We ran PET-OMAD-S (machine-learned potential) on TiZrN₂ (space group R-3m, no. 166) (-2.4% strain applied along the [11-20] axis) and found that its volume is 10.4 Å³/atom.